Computed values

crystal, symmetry, method, result
SrAlS2F, "P4/mmm, no. 123", PET-MAD-S 1.6 (machine-learned potential), elastic stiffness constant C44 61.74 GPa
TaVN2, "P-6, no. 174", PET-OMat-S (machine-learned potential), elastic stiffness constant C44 154.3 GPa
HfGeO4, I-4m2, MACE-MPA-0 (machine-learned potential), elastic stiffness constant C44 55.31 GPa; Poisson's ratio νH in the Hill approximation 0.334; polycrystalline longitudinal elastic wave velocity vl 6.033 km s⁻¹; polycrystalline shear wave velocity 3.012 km s⁻¹; Debye temperature from elastic wave velocities 432.2 K
rock-salt YSe, "Fm-3m, no. 225", GGA-PBE, elastic stiffness constant C44 12.67 GPa; Poisson's ratio νH in the Hill approximation 0.330; polycrystalline longitudinal elastic wave velocity vl 4.532 km s⁻¹; polycrystalline shear wave velocity 2.283 km s⁻¹; Debye temperature from elastic wave velocities 264.2 K